the study of a defect (r²SCAN, against HSE06's band edges) run on Ag2BeGeS4 (Pmn2_1), substitutional P impurity at the S site finished: ΔH_f of the defect at E_F = E_VBM + E_g/2 in its most favorable growth limit = 0.90 eV
the study of a defect (r²SCAN, against HSE06's band edges) run on CaAl2O4 (P2_1/m), Ag interstitial finished: ΔH_f of the defect at E_F = E_VBM + E_g/2 in its most favorable growth limit = 4.49 eV, interstitial incorporation energy of silver from its elemental phase, with the Fermi level at the centre of the band gap = 4.49 eV
the study of a defect (r²SCAN+rVV10, against HSE06's band edges) run on Cu2MgSiTe4 (Pc), H interstitial finished: ΔH_f of the defect at E_F = E_VBM + E_g/2 in its most favorable growth limit = 1.43 eV
the study of a defect (r²SCAN+rVV10, against HSE06's band edges) run on orthorhombic antiperovskite Ca3SiO (Pnma), substitutional La impurity at the Ca site finished: ΔH_f of the defect at E_F = E_VBM + E_g/2 in its most favorable growth limit = 0.49 eV
the study of a defect (r²SCAN+rVV10, against HSE06's band edges) run on Mg3RuI8 (P-3m1), substitutional Li impurity at the Mg site finished: ΔH_f of the defect at E_F = E_VBM + E_g/2 in its most favorable growth limit = -0.43 eV
the study of a defect (r²SCAN, against HSE06's band edges) run on Ba3V2O8 (R-3m), H interstitial finished: ΔH_f of the defect at E_F = E_VBM + E_g/2 in its most favorable growth limit = 0.42 eV
the study of a defect (r²SCAN, against HSE06's band edges) run on LiMgCd3InO6 (C2), Li on the Cd site finished: ΔH_f of the defect at E_F = E_VBM + E_g/2 in its most favorable growth limit = 0.67 eV
the study of a defect (r²SCAN, against HSE06's band edges, with one trapped carrier's self-interaction removed) run on Ba2GaSbO6 (Fm-3m), K on Ba's site finished: ΔH_f of the defect at E_F = E_VBM + E_g/2 in its most favorable growth limit = 1.65 eV
the study of a defect (r²SCAN, against HSE06's band edges) run on YZnAsO (P4/nmm), H interstitial finished: ΔH_f of the defect at E_F = E_VBM + E_g/2 in its most favorable growth limit = 1.81 eV
the study of a defect (r²SCAN+rVV10, against HSE06's band edges) run on K2Y4Sn2S11 (P4/ncc), substitutional P impurity at the S site finished: ΔH_f of the defect at E_F = E_VBM + E_g/2 in its most favorable growth limit = 1.98 eV
the study of a defect (r²SCAN, against HSE06's band edges, with one trapped carrier's self-interaction removed) run on LiAgGaAlS4 (I-4), substitutional P impurity at the S site finished: ΔH_f of the defect at E_F = E_VBM + E_g/2 in its most favorable growth limit = 1.49 eV
the study of a defect (r²SCAN, against HSE06's band edges) run on rhombohedral BiAlO3 (R3c), Cl interstitial finished: ΔH_f of the defect at E_F = E_VBM + E_g/2 in its most favorable growth limit = 7.66 eV, interstitial incorporation energy of chlorine from its elemental phase, with the Fermi level at the centre of the band gap = 5.91 eV
the study of a defect (r²SCAN, against HSE06's band edges) run on BaLaAlHfO6 (R3), Ag interstitial finished: ΔH_f of the defect at E_F = E_VBM + E_g/2 in its most favorable growth limit = 5.87 eV, interstitial incorporation energy of silver from its elemental phase, with the Fermi level at the centre of the band gap = 5.87 eV
the study of a defect (r²SCAN, against HSE06's band edges) run on ordered HfGe0.5Si0.5O4 (I-4), Na interstitial finished: ΔH_f of the defect at E_F = E_VBM + E_g/2 in its most favorable growth limit = 4.00 eV, interstitial incorporation energy of sodium from its elemental phase, with the Fermi level at the centre of the band gap = 2.22 eV
the study of a defect (r²SCAN, against HSE06's band edges) run on Cu3PSe2S2 (C2), H interstitial finished: ΔH_f of the defect at E_F = E_VBM + E_g/2 in its most favorable growth limit = 1.74 eV
the study of a defect (r²SCAN, against HSE06's band edges) run on clinoenstatite (MgSiO3), Cl interstitial finished: ΔH_f of the defect at E_F = E_VBM + E_g/2 in its most favorable growth limit = 5.10 eV, interstitial incorporation energy of chlorine from its elemental phase, with the Fermi level at the centre of the band gap = 3.90 eV